First-principles data

hydroxylated h-La2O3(0001) with 10.0 OH nm⁻², reaction Ru(EtCp)2 → Ru(EtCp)* + EtCp* (Ru(EtCp)2 = bis(ethylcyclopentadienyl)ruthenium), A = 1.20 nm² per cell
functional: r²SCAN+rVV10
remark: crowded by its periodic images; the saddle covers only part of the step; the slab has a lower form; the surface has many forms, and lower ones may exist
Ru–O separation at the saddle point for the bond that forms: 2.27 Å
C–La separation at the saddle point for the bond that forms: 3.62 Å
smallest of the 5 scissile ruthenium–carbon bond distances at the transition state: 2.19 Å
longest ruthenium–carbon distance in the transition state among the 5 such bonds broken in the reaction: 3.48 Å
lower limit of the transition-state imaginary frequency: 54 cm^-1